Computed values

1. CdCu₂Ga₂S₈Zn₃ (P1): DFT (r2SCAN) bulk elastic modulus 78 GPa
2. NNi₂Pr₆ (P2₁/c): DFT (r2SCAN) bulk elastic modulus 52 GPa
3. TlPr4Te3 (I4/mmm): r2SCAN+rVV10 bulk elastic modulus 60 GPa
4. Sc3SbTe2 (Immm): r2SCAN+rVV10 bulk elastic modulus 69 GPa